Simulation summary

* D03 Mn₃Ga(110) surface, 4.0 Å slab: r2SCAN (remark: not the ground state; doubtful) work function 4.82 eV
* alpha-Hf(101̄0) surface, 11.0 Å slab: r2SCAN work function 3.91 eV [lab value: Hf (P63/mmc): work function = 3.65 eV (polycrystal, preferred literature value)]
* TaWGe₂Si₂, (100)-oriented slab, film thickness ~8 Å, plane indexed on the ordered lattice, Pt replacing the outermost Ge atoms: RPBE work function 4.65 eV
* B1 GeC(001) surface, 8.7 Å slab: revPBE work function 4.25 eV
* Ta₂CS₂, two-dimensional (2D) nanosheet: r2SCAN work function 5.61 eV
* TiNbO₄(100) surface (space group Cmmm, #65), 13.2 Å slab: vdW-DF work function 4.88 eV
* PtPd₃Ni₂Si₃(010) surface (space group Amm2, #38), 10.6 Å slab: PBEsol work function 4.80 eV
* Fe₃Co₂Pt(100) surface (space group P2/m, #10), 12.6 Å slab: PBE work function 4.87 eV
* CoCuSn₂(112̄0) surface (space group P3̄m1, #164), 8.0 Å slab: r2SCAN work function 4.49 eV
* CoNi(101̄0) surface (space group R3̄m, #166), 4.9 Å slab: AM05 work function 4.27 eV
* TaMoS4, P substituting for S (next to 1 Mo and 2 Ta) in a sheet, 12.5% P: optB86b-vdW (remark: doubtful) work function 6.07 eV
* CdGeSe₃ (space group R3m, #160), two-dimensional (2D) nanosheet, 1-layer: optB86b-vdW (remark: doubtful) work function 6.36 eV